Simulation summary

Formula	System	Theory	Remark	Hf 4f7/2 core-level binding energy (CLBE, from the surface's pre-adsorption vacuum level, aligned to one measured peak) [eV]
HfO2(001) (monoclinic, fluorinated, bridging F: 7.6 nm⁻²)	surface Hf atom (bonded to 4 O and 2 F, and to C of the adsorbate; 1.0 Å below the adsorbate-free surface's top heavy atom) beside intact adsorbed Ru(EtCp)2, adsorbed at an areal density of 0.95/nm²	r²SCAN ΔSCF on r²SCAN+rVV10 geometries	its lab check passed, but had no case like this; one of several forms of this termination; the surface is metastable, as it has a lower form; its calibration, in a metal, may not carry over; less sure, as electrons probably drifted into a level that the hole pulls down; less sure for a transition metal in a compound	22.55